Computed values

Task: estimate the LDA result for α-Hf (remark: doubtful).
Answer: Fermi-surface average of v_F 3.364 10⁵ m/s

Task: estimate the LDA result for GaAu in P2_1/m, monoclinic (remark: doubtful).
Answer: Fermi-surface average of v_F 9.268 10⁵ m/s

Task: estimate the HSE06 result for Rh3Pu in Pm-3m, cubic.
Answer: Fermi-surface average of v_F 2.985 10⁵ m/s

Q: What does PBEsol give for L12 FeNi3 (biaxial ε_∥ = +4.5%, (111) plane) (remark: doubtful)?
A: The Fermi-surface average of v_F is 3.038 10⁵ m/s.